Simulation summary

## solid C12H27B (SMILES CC(C)(C)B(C(C)(C)C)C(C)(C)C), molecular crystal, space group P63
r2SCAN+rVV10//rev-vdW-DF2 results
remark: the same calculation in rev-vdW-DF2 missed its lab check on differences between like compounds
electronic energy change on sublimation (no vibrational terms): 79.7 kJ/mol
ΔH_sub(298 K): 76.7 kJ/mol

## solid-to-gas transition 2 InBr3 → In2Br6, C2/m, layered, Z(primitive) = 2
PBE0-D4//rev-vdW-DF2 results
remark: the same calculation in rev-vdW-DF2 missed its lab check on differences between like compounds; the volume may be wrong, to judge by measurements
electronic energy change on sublimation (no vibrational terms): 185.8 kJ/mol
ΔH_sub(298 K): 181.1 kJ/mol

## Al(acac)3 in the solid state, molecular crystal, SG P21/c, 4 f.u./primitive cell
PBE0-D4//rev-vdW-DF2 results
remark: the same calculation in rev-vdW-DF2 missed its lab check on differences between like compounds
electronic energy change on sublimation (no vibrational terms): 126.5 kJ/mol
ΔH_sub(298 K): 121.4 kJ/mol
D4 dispersion contribution to the static sublimation energy: 135.9 kJ/mol

## sublimation Al2(NEt2)2H4(s) → Al2(NEt2)2H4(g), molecular crystal, SG P21/c, 2 f.u./primitive cell
r2SCAN+rVV10//rev-vdW-DF2 results
remark: the same calculation in rev-vdW-DF2 missed its lab check on differences between like compounds
electronic energy change on sublimation (no vibrational terms): 93.1 kJ/mol
ΔH_sub(298 K): 89.2 kJ/mol

## sublimation Ga2(dmae)2Cl4(s) → Ga2(dmae)2Cl4(g), molecular crystal, SG P21/c, 2 f.u./primitive cell
PBE0-D4//rev-vdW-DF2 results
remark: the same calculation in rev-vdW-DF2 missed its lab check on differences between like compounds
electronic energy change on sublimation (no vibrational terms): 139.5 kJ/mol
ΔH_sub(298 K): 134.3 kJ/mol
D4 dispersion contribution to the static sublimation energy: 120.0 kJ/mol

## the sublimation 1/2 In2(OtBu)6(s) → InC12H27O3(g), molecular crystal, space group P-1, 1 formula unit per primitive cell, an ordered model of a disordered crystal
r2SCAN+rVV10//rev-vdW-DF2 results
remark: the same calculation in rev-vdW-DF2 missed its lab check on differences between like compounds
electronic energy change on sublimation (no vibrational terms): 192.7 kJ/mol
ΔH_sub(298 K): 187.9 kJ/mol

## Ti(C7H13BN)Cl3(s), molecular crystal structure, sp. gr. P21, primitive cell containing 2 f.u.
PBE0-D4//rev-vdW-DF2 results
remark: the same calculation in rev-vdW-DF2 missed its lab check on differences between like compounds
electronic energy change on sublimation (no vibrational terms): 89.8 kJ/mol
ΔH_sub(298 K): 85.7 kJ/mol
D4 dispersion contribution to the static sublimation energy: 86.0 kJ/mol

## sublimation Sn3(Me)6S3(s) → Sn3(Me)6S3(g), molecular crystal, SG P21/c, 8 f.u./primitive cell
rev-vdW-DF2 results
remark: this method missed its lab check on differences between like compounds; this functional's sublimation energies depend on the pseudopotentials
electronic energy change on sublimation (no vibrational terms): 117.8 kJ/mol
ΔH_sub(298 K) estimated as ΔE_static − 2RT: 112.8 kJ/mol
ΔE (crystal → unrelaxed gas-phase molecules): 128.3 kJ/mol
molecular relaxation energy (gas-phase minimum minus isolated molecule at its crystal geometry): -10.5 kJ/mol

## BiCl3(s), molecular crystal, space group Pnma
r2SCAN-D4//rev-vdW-DF2 results
remark: the same calculation in rev-vdW-DF2 missed its lab check on differences between like compounds; the crystal's bond lengths may be wrong, to judge by measurements; the molecule's bonding changes as it leaves the crystal
electronic energy change on sublimation (no vibrational terms): 117.7 kJ/mol
ΔH_sub(298 K): 113.0 kJ/mol
D4 dispersion contribution to the static sublimation energy: 36.5 kJ/mol

## sublimation 2 In(C4H7)3(s) → In2C24H42(g) (C4H7 has SMILES C=C([CH2-])C), chain structure, P21/c, Z = 4 (primitive cell)
rev-vdW-DF2 results
remark: this method missed its lab check on differences between like compounds; this functional's sublimation energies depend on the pseudopotentials
electronic energy change on sublimation (no vibrational terms): 202.0 kJ/mol
ΔH_sub(298 K) estimated as ΔE_static − 2RT: 197.0 kJ/mol

## solid In(C4H10NO)(Me)2 (C4H10NO has SMILES CNCCC[O-]), molecular crystal, space group P21, 2 formula units per primitive cell, hypothetical packing copied from the Ga analogue
rev-vdW-DF2 results
remark: this method missed its lab check on differences between like compounds; the real compound may be bridged, and far less volatile; this functional's sublimation energies depend on the pseudopotentials
electronic energy change on sublimation (no vibrational terms): 122.8 kJ/mol
ΔH_sub(298 K): 116.5 kJ/mol
ΔE (crystal → unrelaxed gas-phase molecules): 133.8 kJ/mol
molecular relaxation energy (gas-phase minimum minus isolated molecule at its crystal geometry): -11.0 kJ/mol

## solid Ga(C7H13N)(N3)H2 (C7H13N has SMILES C1CN2CCC1CC2), molecular crystal, space group P21/c, 8 formula units per primitive cell, an ordered model of a disordered crystal
rev-vdW-DF2 results
remark: this method missed its lab check on differences between like compounds; this functional's sublimation energies depend on the pseudopotentials
electronic energy change on sublimation (no vibrational terms): 112.0 kJ/mol
ΔH_sub(298 K) estimated as ΔE_static − 2RT: 107.1 kJ/mol
ΔE (crystal → unrelaxed gas-phase molecules): 119.4 kJ/mol
molecular relaxation energy (gas-phase minimum minus isolated molecule at its crystal geometry): -7.4 kJ/mol

## solid Cu(C7H12NS2)2 (C7H12NS2 has SMILES S=C([S-])N1CCCCCC1), molecular crystal, SG P21/c, 2 f.u./primitive cell
rev-vdW-DF2 results
remark: this method missed its lab check on differences between like compounds; this functional's sublimation energies depend on the pseudopotentials
electronic energy change on sublimation (no vibrational terms): 191.2 kJ/mol
ΔH_sub(298 K) estimated as ΔE_static − 2RT: 186.3 kJ/mol
ΔE (crystal → unrelaxed gas-phase molecules): 200.8 kJ/mol
molecular relaxation energy (gas-phase minimum minus isolated molecule at its crystal geometry): -9.6 kJ/mol

## the sublimation Mo2(iPr-amd)2(OAc)2(s) → Mo2(iPr-amd)2(OAc)2(g), molecular crystal, space group P-1, 1 formula unit per primitive cell
r2SCAN-D4//rev-vdW-DF2 results
remark: the same calculation in rev-vdW-DF2 missed its lab check on differences between like compounds
electronic energy change on sublimation (no vibrational terms): 157.3 kJ/mol
ΔH_sub(298 K) estimated as ΔE_static − 2RT: 152.4 kJ/mol
D4 dispersion contribution to the static sublimation energy: 108.6 kJ/mol

## solid Zn(C14H28N3OS)2 (C14H28N3OS has SMILES CC(C)N(C(=O)N=C([S-])N(C(C)C)C(C)C)C(C)C), molecular crystal structure, sp. gr. P21, primitive cell containing 2 f.u.
r2SCAN-D4//rev-vdW-DF2 results
remark: the same calculation in rev-vdW-DF2 missed its lab check on differences between like compounds
electronic energy change on sublimation (no vibrational terms): 159.0 kJ/mol
ΔH_sub(298 K): 156.2 kJ/mol
D4 dispersion contribution to the static sublimation energy: 115.4 kJ/mol

## the sublimation 2 Sn(Me)3(OH)(s) → Sn2C6H20O2(g), chain structure, space group P21, an ordered model of a disordered crystal
rev-vdW-DF2 results
remark: this method missed its lab check on differences between like compounds; this functional's sublimation energies depend on the pseudopotentials
electronic energy change on sublimation (no vibrational terms): 157.3 kJ/mol
ΔH_sub(298 K): 149.3 kJ/mol

## sublimation Pr(C2H12B2N)3(s) → Pr(C2H12B2N)3(g) (C2H12B2N has SMILES [BH3-][N+]([BH3-])(C)C), chain structure, P21/c, Z = 4 (primitive cell)
r2SCAN+rVV10//rev-vdW-DF2 results
remark: the same calculation in rev-vdW-DF2 missed its lab check on differences between like compounds
electronic energy change on sublimation (no vibrational terms): 220.7 kJ/mol
ΔH_sub(298 K) estimated as ΔE_static − 2RT: 215.7 kJ/mol

## sublimation In2(C2H7N2)2(Me)4(s) → In2(C2H7N2)2(Me)4(g) (C2H7N2 has SMILES CN(C)[NH-]), molecular solid, space group P-1, 1 formula unit in the primitive cell, assumed isostructural with the gallium analog
r2SCAN-D4//rev-vdW-DF2 results
remark: the same calculation in rev-vdW-DF2 missed its lab check on differences between like compounds; the real compound may be bridged, and far less volatile
electronic energy change on sublimation (no vibrational terms): 97.9 kJ/mol
ΔH_sub(298 K): 91.9 kJ/mol
D4 dispersion contribution to the static sublimation energy: 59.7 kJ/mol

## solid Mo(C7H7O2)(allyl)(CO)2 (C7H7O2 has SMILES COC([O-])=C1C=CC=C1), molecular crystal, SG C2/c, 4 f.u./primitive cell
PBE0-D4//rev-vdW-DF2 results
remark: the same calculation in rev-vdW-DF2 missed its lab check on differences between like compounds
electronic energy change on sublimation (no vibrational terms): 106.5 kJ/mol
ΔH_sub(298 K) estimated as ΔE_static − 2RT: 101.6 kJ/mol
D4 dispersion contribution to the static sublimation energy: 99.5 kJ/mol

## solid Ga(CH2tBu)2(acac) (CH2tBu has SMILES CC(C)(C)[CH2-]), P-1 molecular solid, 2 f.u. in each primitive cell, hypothetical packing borrowed from the analogous indium compound
PBE0-D4//rev-vdW-DF2 results
remark: the same calculation in rev-vdW-DF2 missed its lab check on differences between like compounds
electronic energy change on sublimation (no vibrational terms): 97.0 kJ/mol
ΔH_sub(298 K) estimated as ΔE_static − 2RT: 92.1 kJ/mol
D4 dispersion contribution to the static sublimation energy: 110.7 kJ/mol

## solid Sn(C6H11)3Cl (C6H11 has SMILES [CH-]1CCCCC1), molecular crystal, space group P21/c, 4 formula units per primitive cell
rev-vdW-DF2 results
remark: this method missed its lab check on differences between like compounds; the crystal's structure is less sure, from a coarse mesh; this functional's sublimation energies depend on the pseudopotentials
electronic energy change on sublimation (no vibrational terms): 144.6 kJ/mol
ΔH_sub(298 K) estimated as ΔE_static − 2RT: 139.6 kJ/mol
ΔE (crystal → unrelaxed gas-phase molecules): 162.5 kJ/mol
molecular relaxation energy (gas-phase minimum minus isolated molecule at its crystal geometry): -17.9 kJ/mol

## solid Ga(PMe3)ClH2, molecular crystal structure, sp. gr. P21, primitive cell containing 2 f.u.
r2SCAN+rVV10//rev-vdW-DF2 results
remark: the same calculation in rev-vdW-DF2 missed its lab check on differences between like compounds
electronic energy change on sublimation (no vibrational terms): 94.6 kJ/mol
ΔH_sub(298 K): 89.6 kJ/mol

## solid Al2(tmeda)(Me)6, molecular crystal, SG P21/c, 2 f.u./primitive cell
PBE0-D4//rev-vdW-DF2 results
remark: the same calculation in rev-vdW-DF2 missed its lab check on differences between like compounds
electronic energy change on sublimation (no vibrational terms): 120.8 kJ/mol
ΔH_sub(298 K): 115.1 kJ/mol
D4 dispersion contribution to the static sublimation energy: 107.3 kJ/mol

## release of one mole of NbCl5 gas from 1/2 mol of crystalline Nb2Cl10, molecular crystal, SG P21/c, 2 f.u./primitive cell
r2SCAN+rVV10//rev-vdW-DF2 results
remark: the same calculation in rev-vdW-DF2 missed its lab check on differences between like compounds
electronic energy change on sublimation (no vibrational terms): 87.8 kJ/mol
ΔH_sub(298 K): 83.0 kJ/mol

## solid Hf(C5H5)2(CH6B)2 (CH6B has SMILES [BH3-]C), molecular crystal, space group Pna21, 4 formula units per primitive cell, hypothetical packing copied from the Zr analogue
r2SCAN+rVV10//rev-vdW-DF2 results
remark: the same calculation in rev-vdW-DF2 missed its lab check on differences between like compounds
electronic energy change on sublimation (no vibrational terms): 120.6 kJ/mol
ΔH_sub(298 K) estimated as ΔE_static − 2RT: 115.6 kJ/mol

## solid Zn(C10H23B2N2)2 (C10H23B2N2 has SMILES CB1[C-](C)B(C)N(C(C)C)N1C(C)C), molecular crystal, SG P-1, 3 f.u./primitive cell, disordered structure treated as ordered
r2SCAN+rVV10//rev-vdW-DF2 results
remark: the same calculation in rev-vdW-DF2 missed its lab check on differences between like compounds
electronic energy change on sublimation (no vibrational terms): 147.5 kJ/mol
ΔH_sub(298 K) estimated as ΔE_static − 2RT: 142.6 kJ/mol

## solid W(C4H6)(C5H5)(allyl) (C4H6 has SMILES C=CC=C), P21/c molecular solid, 4 f.u. in each primitive cell, hypothetical packing borrowed from the analogous molybdenum compound
r2SCAN-D4//rev-vdW-DF2 results
remark: the same calculation in rev-vdW-DF2 missed its lab check on differences between like compounds
electronic energy change on sublimation (no vibrational terms): 89.7 kJ/mol
ΔH_sub(298 K) estimated as ΔE_static − 2RT: 84.8 kJ/mol
D4 dispersion contribution to the static sublimation energy: 58.3 kJ/mol

## solid Zr(C15H28N3)(hmds)(NMe2)2 (C15H28N3 has SMILES CN(C)C(=NC1CCCCC1)[N-]C1CCCCC1), molecular crystal, SG P-1, 2 f.u./primitive cell
PBE0-D4//rev-vdW-DF2 results
remark: the same calculation in rev-vdW-DF2 missed its lab check on differences between like compounds
electronic energy change on sublimation (no vibrational terms): 133.0 kJ/mol
ΔH_sub(298 K) estimated as ΔE_static − 2RT: 128.1 kJ/mol
D4 dispersion contribution to the static sublimation energy: 158.8 kJ/mol

## solid Zr(C6H10NO2)2(OtBu)2 (C6H10NO2 has SMILES CC([O-])=CC(=O)N(C)C), C2/c molecular solid, 2 f.u. in each primitive cell, hypothetical packing borrowed from the analogous titanium compound
r2SCAN+rVV10//rev-vdW-DF2 results
remark: the same calculation in rev-vdW-DF2 missed its lab check on differences between like compounds
electronic energy change on sublimation (no vibrational terms): 163.3 kJ/mol
ΔH_sub(298 K): 158.1 kJ/mol

## solid Zn(C8H14NO2)2 (C8H14NO2 has SMILES CCCN=C(C)C=C([O-])OC), molecular crystal, SG P-1, 2 f.u./primitive cell
PBE0-D4//rev-vdW-DF2 results
remark: the same calculation in rev-vdW-DF2 missed its lab check on differences between like compounds
electronic energy change on sublimation (no vibrational terms): 124.6 kJ/mol
ΔH_sub(298 K): 120.9 kJ/mol
D4 dispersion contribution to the static sublimation energy: 141.5 kJ/mol

## solid Ga(C8H14NO)(NMe2)2 (C8H14NO has SMILES CC([O-])=CC(C)=NC(C)C), molecular crystal, SG P21/c, 4 f.u./primitive cell
rev-vdW-DF2 results
remark: this method missed its lab check on differences between like compounds; this functional's sublimation energies depend on the pseudopotentials
electronic energy change on sublimation (no vibrational terms): 121.7 kJ/mol
ΔH_sub(298 K) estimated as ΔE_static − 2RT: 116.8 kJ/mol
ΔE (crystal → unrelaxed gas-phase molecules): 128.3 kJ/mol
molecular relaxation energy (gas-phase minimum minus isolated molecule at its crystal geometry): -6.6 kJ/mol

## solid Ni(C7H14NS2)2 (C7H14NS2 has SMILES CCCN(CCC)C(=S)[S-]), molecular crystal, space group P-1, 2 formula units per primitive cell, an ordered model of a disordered crystal
r2SCAN+rVV10//rev-vdW-DF2 results
remark: the same calculation in rev-vdW-DF2 missed its lab check on differences between like compounds
electronic energy change on sublimation (no vibrational terms): 186.8 kJ/mol
ΔH_sub(298 K): 183.6 kJ/mol